[scalar-relativistic PBE0] magnesium–tellurium neutral-atom pair in isolation, lowest electronic state found, relative to the separate atoms (remark: not checked against measurements): interaction energy at a separation of 2 Å = 0.325 eV, interaction energy at a separation of 2.2 Å = -1.096 eV, interaction energy at a separation of 2.4 Å = -1.524 eV